W on the Si site at the (110) twin boundary in MnP-type NiSi, substituting for Si 3.3 Å from the boundary plane, one solute atom per 0.68 nm² by r2SCAN meta-GGA (remark: not checked against measurements) -> solute segregation energy, referenced to a substitutional site in bulk NiSi (negative values favour segregation) -0.51 eV
Si substituting for Ni at the coincidence interface of Pnma NiSi(010) with two sheets of graphene, one antisite atom per 1.13 nm², matched at 4:21 surface cells, rotated by 12.6°, graphene strained by 2.4% and 1% by RPBE+D4 (remark: not checked against measurements; an idealized interface, with no sites tried inside the graphene) -> E_seg,min (from a substitutional site in bulk NiSi, negative if bound) -2.11 eV
Cl substituting for Ni at the coincidence interface of Pnma NiSi(010) with Ta-terminated WC-type TaN(0001), substituting on the most compressed Ni site, one solute atom per 1.42 nm², matched at 5:19 surface cells, rotated by 7.4°, TaN strained by 3.5% and -3% by r2SCAN meta-GGA (remark: not checked against measurements; an idealized interface, with no sites tried inside the TaN; the solute relaxes over 1 Å off that site) -> solute segregation energy, referenced to a substitutional site in bulk NiSi (negative values favour segregation) -2.89 eV